{"compound": "free-standing (110)-oriented film of polar orthorhombic HfO₂ (Pmn21, 5 cation layers thick)", "system": "indexed on a 3.4 × 5.1 × 3.8 Å cell, with 1 HF taken up on each face per 47 Å² cell", "method": "r2SCAN+rVV10", "remark": "not checked against measurements", "tensile surface stress along the 7.23 Å in-plane lattice vector (compression negative) [N/m]": 3.15, "surface stress component perpendicular to the 7.23 Å axis (positive in tension) [N/m]": 3.19, "magnitude of the surface shear stress along the 7.23 Å cell edge [N/m]": 0.08}